Computed values

| formula | system | method | remark | result |
|---|---|---|---|---|
| Si dangling bond with mixed back-bonding (two C, one N) near nitrided-SiO₂-covered 4H-SiC(112̄0) | 0.6 Å into the 4H-SiC from interface 1, total charge +1, reaction: Si-H + H in a bond of the channel → bare Si + H2 | r²SCAN | one path at one site in one model; the bonds that change differ from those named; the same calculation in HSE06 missed its lab check | energy of the initial state relative to the neutral dangling bond alone, H2 in the gas and a hole at the valence edge of 4H-SiC -0.90 eV; energy of the transition state relative to the neutral dangling bond alone, H2 in the gas and a hole at the valence edge of 4H-SiC -0.12 eV; energy of the final state relative to the neutral dangling bond alone, H2 in the gas and a hole at the valence edge of 4H-SiC -1.10 eV |
| carbon dangling bond back-bonded to three silicon atoms near the interface of Al₂O₃ with the (0001) face of 4H-SiC | 0.9 Å into the 4H-SiC from interface 2, the C face, (000-1), of 4H-SiC against Al2O3, total charge +1, reaction: among the atoms of C-H + H in a bond of the channel, a step that breaks C-Si, C-H and Al-H and forms C-H and C-Al | r²SCAN | one path at one site in one model; the reactants have a lower arrangement; the same calculation in HSE06 missed its lab check | energy of the initial state relative to the neutral dangling bond alone, H2 in the gas and a hole at the valence edge of 4H-SiC -2.04 eV |